Simulation summary

r2SCAN+rVV10 predicts that monoclinic lead tin selenide Pb$_2$Sn$_3$Se$_6$ in C2/m, monoclinic has a reflectance (450 nm) of 47 %, a reflectance (550 nm) of 46 %, a reflectance (633 nm) of 43 % and a reflectance (650 nm) of 43 %. r2SCAN predicts that orthorhombic Ti-Rh-Pd compound Ti$_2$Rh$_3$Pd$_3$ in Pmmm, orthorhombic has a reflectance (450 nm) of 67 %, a reflectance (550 nm) of 67 %, a reflectance (633 nm) of 64 % and a reflectance (650 nm) of 64 %. r2SCAN gives Hf4Ni3Ir in Pmm2 a reflectance (450 nm) of 50 %, a reflectance (550 nm) of 53 %, a reflectance (633 nm) of 57 % and a reflectance (650 nm) of 58 %. r2SCAN gives tetragonal ordered BaMg$_{0.5}$Zn$_{0.5}$ in P4/mmm, tetragonal a reflectance (450 nm) of 53 %, a reflectance (550 nm) of 62 %, a reflectance (633 nm) of 49 % and a reflectance (650 nm) of 47 %. r2SCAN gives orthorhombic Sr-Pt-Zn compound Sr$_2$Pt$_3$Zn$_4$ in Cmce, orthorhombic a reflectance (450 nm) of 52 %, a reflectance (550 nm) of 51 %, a reflectance (633 nm) of 57 % and a reflectance (650 nm) of 57 %. r2SCAN predicts that tetragonal titanium nitride Ti$_8$N$_5$ in P$\bar{4}$m2, tetragonal has a reflectance (450 nm) of 51 %, a reflectance (550 nm) of 55 %, a reflectance (633 nm) of 57 % and a reflectance (650 nm) of 58 %. r2SCAN predicts that hexagonal barium copper germanide BaCuGe in P$\bar{6}$m2, hexagonal has a reflectance (450 nm) of 27 %, a reflectance (550 nm) of 63 %, a reflectance (633 nm) of 65 % and a reflectance (650 nm) of 65 %. r2SCAN predicts that tetragonal gold indium antimonide Au$_3$InSb$_2$ in I4/mmm, tetragonal has a reflectance (450 nm) of 81 %, a reflectance (550 nm) of 83 %, a reflectance (633 nm) of 82 % and a reflectance (650 nm) of 81 %. r2SCAN gives orthorhombic Mg-Ir-In compound Mg$_6$IrIn$_2$ in Immm, orthorhombic a reflectance (450 nm) of 67 %, a reflectance (550 nm) of 63 %, a reflectance (633 nm) of 59 % and a reflectance (650 nm) of 58 %. r2SCAN gives Mg5Ag in P-62m a reflectance (450 nm) of 88 %, a reflectance (550 nm) of 88 %, a reflectance (633 nm) of 87 % and a reflectance (650 nm) of 86 %. r2SCAN gives YTh2B6C3 in P6/mmm a reflectance (450 nm) of 39 %, a reflectance (550 nm) of 41 %, a reflectance (633 nm) of 42 % and a reflectance (650 nm) of 41 %. r2SCAN predicts that Ca2Ir5InB2 in P4/mbm has a reflectance (450 nm) of 44 %, a reflectance (550 nm) of 50 %, a reflectance (633 nm) of 47 % and a reflectance (650 nm) of 47 %.